Simulation summary

Crystal; Space group; Functional; ρ_max/ρ_min over crystal directions; Phonon-limited resistivity along the most conductive direction at 300 K [μΩ cm]; Line resistivity at 8 nm linewidth and 300 K (square cross-section) [μΩ cm]; Electron mean free time in the Drude model at 300 K [fs]; Plasma frequency (PBEsol) [eV]; Electron-phonon resistivity at 77 K in the Ziman approximation [μΩ cm]
LiNiH3; Pm-3m; DFT (PBEsol); 1.00; 4.71; 9.6; 26.5; 6.27; 0.12